First-principles data

When H_i near a-SiO2 on β-Ga2O3(-201) (d = 5.9 Å from interface 2 into a-SiO2, bonding: 1 O (q = +1), 1 Si (q = -1)) is calculated with DFT-r2SCAN (remark: one site in one model; shallow levels aren't counted; includes a wider rearrangement of the stack; its depth differs with its charge), the stable charge with the Fermi level at the VBM of β-Ga2O3 is 1 e and the stable charge with the Fermi level at the CBM of β-Ga2O3 is -1 e.